Calculated properties

r2SCAN run on O interstitial in amorphous InGaZnO₄ (cooling rate 270 K/ps), at a site where it rests at charge 0 as a peroxide ion, with O bonded to Ga at 1.84 Å, Zn at 2.01 Å, and O bonded to In at 2.13 Å, Fermi level at the conduction band minimum, against ½O2 (remark: a learned potential made the glass; not checked against measurements, and a related check on crystals missed; one site in one model) finished: formation energy of the defect in the 0 charge state = 0.93 eV, formation energy of the defect in the -2 charge state = -0.74 eV